First-principles data

We ran SevenNet-l3i5+D3(BJ) (machine-learned potential) on Cs2HfCl3I3 (R3m) (remark: without LO-TO splitting) and found that its highest Γ-point phonon frequency is 298 cm^-1.
We ran vdW-DF-cx on TaWRh6 (P4/mmm) and found that its DOS near E_F (about ±0.2 eV) is 0.571 states/eV per atom.
We ran LDA on Zn2SnS2Se (Imm2) and found that its formation energy is -0.48 eV atom⁻¹.
When CSiO4 (I41md) (+2.4% uniaxial strain along [110]) is calculated with r2SCAN, the mean lateral strain ε_lat is -0.936 %.
We ran r²SCAN+D3(BJ) on TlNaF2 (R-3m) and found that its cell volume per atom is 16.0 A^3/atom.
When Sn8C7Ge (P3m1) is calculated with rev-vdW-DF2, the DOS near E_F (about ±0.4 eV) is 0.135 states/eV per atom.
When InGaO3 (R-3) is calculated with HSE06@PBE, the calculated E_g is 3.28 eV. Experimentally, InGaO3 (β-Ga2O3 type, C2/m) has a band gap of 3.3 eV (approximate).
We ran SevenNet-l3i5 (machine-learned potential) on PbMgSb4O12 (P-31m) (remark: without LO-TO splitting) and found that its highest Γ-point phonon frequency is 649 cm^-1.
We ran PBE on NbMoN2 (Pmm2) and found that its DOS near E_F (about ±0.2 eV) is 0.407 states/eV per atom.
When Zr2Pt3Se10 (P-3m1) is calculated with r2SCAN, the DOS near E_F (about ±0.4 eV) is 0.150 states/eV per atom.
We ran TASK on MgZn2Te3 (P3m1) and found that its m_e* is 0.17 m0.
When Mn3FeSb4 (P2/m) is calculated with SevenNet-l3i5 (machine-learned potential), the isotropic shear modulus μ (Hill approximation) is 32.92 GPa, the aggregate Young's modulus Y (VRH) is 79.58 GPa, the Poisson's ratio (Hill) is 0.209, the longitudinal wave velocity of the polycrystalline aggregate is 3.432 km s⁻¹, the shear sound speed (polycrystalline) is 2.082 km s⁻¹ and the elastic Debye temperature θ_D is 255.2 K.